{"formula": "GaInO4Zn", "sg": "P2/m, No. 10", "case": "W-Zn pair (W(In)–Zn(Ga)), Ga and Zn ordered in rows, charge +1, spin 1/2, on the In site with 6 O at a mean 2.19 Å, about C1 symmetry, nucleus: W with 6 O at 1.87 to 2.07 Å, part of the defect and with the most spin", "xc": "r2SCAN on HSE06 geometries", "remark": "transition-metal guests' couplings missed their lab check; the orbital term is left out, and may be large; the isotropic part lacks core polarization; in a test radical the isotropic part was over 25% off the all-electron value", "anisotropic ¹⁸³W hyperfine coupling constant b (A∥ = a + 2b) [MHz]": -28.9}
{"formula": "one Sr atom on free-standing monolayer 1T-ZrS2 with two S vacancies, one in each face and as close as they can be", "xc": "HSE06+rVV10 on r2SCAN+rVV10 geometries", "remark": "not checked against measurements; the empty opening is metastable; assumes that the spin changes freely", "through-plane migration barrier across the sheet from the landing site [eV]": 1.28}
{"formula": "Ga dangling bond back-bonded to three As atoms near the HfO2/GaAs(110) interface", "case": "1.0 Å into the GaAs from interface 1, the upper (110) face of GaAs against HfO2, total charge +1, reaction: Ga-H → bare Ga + H in a nearby bond", "xc": "r2SCAN + transition-state theory with a kT/h prefactor", "remark": "one path at one site in one model; the bonds that change differ from those named; not checked against measurements", "log10 kr (s⁻¹, ZPE-corrected, T = 125 °C)": 10.1, "log10 kr (s⁻¹, ZPE-corrected, T = 400 °C)": 11.5}
{"formula": "Ta", "sg": "P42/mnm, No. 136", "case": "interstitial S diffusion", "xc": "r2SCAN+rVV10 on rescaled r2SCAN geometries", "remark": "not checked against measurements", "Em (3D diffusion, without ZPE) [eV]": 1.19, "3D diffusion barrier with r2SCAN zero-point correction [eV]": 1.18}